Sc9Sn2N8 (P-3m1), (0001) surface; r²SCAN; E_surf 0.66 J/m2
titanium beryllium silicide TiBeSi (P63/mmc, #194), (11-24)-oriented surface; r²SCAN; E_surf 2.09 J/m2
Fe13Ir3 (P4/mmm), (210) surface; r²SCAN; E_surf 2.66 J/m2
Ca5TeS4 (R-3m, #166), (10-17)-oriented surface; r²SCAN; E_surf 0.55 J/m2
Ba3ZnO4 (R-3c), (10-14) surface; r²SCAN; E_surf 0.66 J/m2
intermetallic La3Lu3MoSn2 (P-62m, #189), (11-21)-oriented surface; r²SCAN; E_surf 1.08 J/m2
Ag4Bi4O4S5 (I4/mmm, #139), (001)-oriented surface; r2SCAN+rVV10; E_surf 0.29 J/m2
magnesium cadmium manganese telluride MgCd2MnTe4 (I-4, #82), (100)-oriented surface; r²SCAN; E_surf 0.62 J/m2
Ca7Mn16SiAs16 (Cm, #8), (11-2)-oriented surface; r²SCAN (remark: may be polar); E_surf 0.84 J/m2
NbTcTe (F-43m), (110) surface; r²SCAN; E_surf 1.63 J/m2
CsInO2 (R-3m), (0001) surface; r²SCAN; E_surf 0.30 J/m2
intermetallic ScCu4Au (F-43m, #216), (210)-oriented surface; r²SCAN; E_surf 1.75 J/m2
Sn2(AsO4)(PO4)(OH)2·2H2O (P1, #1), (1-12)-oriented surface; r²SCAN; E_surf 0.64 J/m2
PtCd (P4/mmm), (110) surface; r²SCAN; E_surf 1.29 J/m2
TaOI3 (P21/m, #11), (10-3)-oriented surface; r2SCAN+rVV10; E_surf 0.13 J/m2
thallium cadmium chloride Tl3CdCl5 (C2/m, #12), (001)-oriented surface; r2SCAN+rVV10; E_surf 0.26 J/m2
intermetallic Ti6Fe7Al16 (Fm-3m, #225), (100)-oriented surface; r²SCAN; E_surf 1.95 J/m2
mercury thallium indium phosphide HgTlIn2P4 (I-42m, #121), (105)-oriented surface; r2SCAN+rVV10; E_surf 0.57 J/m2
Be5Sb2Te4 (I41/amd, #141), (100)-oriented surface; r²SCAN; E_surf 0.53 J/m2
lanthanum rhodium germanide LaRhGe3 (Pm-3n, #223), (100)-oriented surface; r²SCAN; E_surf 0.82 J/m2
Sc5Hf2Ta3Os10 (I4/mmm), (116) surface; PBEsol; E_surf 3.12 J/m2
Al3BN4 (Cm, #8), (10-1)-oriented surface; r²SCAN; E_surf 2.03 J/m2
BaCaMgMoO6 (R3, #146), (11-20)-oriented surface; r²SCAN; E_surf 1.07 J/m2
GeSi2N4 (P63/m), (10-10) surface; r²SCAN; E_surf 1.70 J/m2
Ba2Sr2Hf3Nb4O15 (P4/mbm), (110) surface; r²SCAN; E_surf 1.31 J/m2
tantalum gallium silicide Ta5GaSi3 (Pnma, #62), (031)-oriented surface; r²SCAN; E_surf 2.09 J/m2
intermetallic Co7Ni2 (P-31m, #162), (2-1-12)-oriented surface; r²SCAN; E_surf 2.54 J/m2
SrPbIn2Ge8N14 (P1, #1), (01-1)-oriented surface; r²SCAN; E_surf 1.59 J/m2
Zr3Ru2OsB3 (Pmma), (311) surface; r²SCAN; E_surf 2.64 J/m2
LiSr4AgAs2Te2 (Pmmn, #59), (121)-oriented surface; r2SCAN+rVV10; E_surf 0.82 J/m2
terbium nickel phosphide Tb3Ni4P4 (Immm, #71), (114)-oriented surface, spin polarization neglected; r²SCAN; E_surf 1.49 J/m2
α-Fe2O3 (R-3c), (10-14) surface; r2SCAN+U+rVV10; E_surf 1.77 J/m2; vs experiment: Fe2O3 (R-3c): mean surface energy 1.35 J/m² (300 K)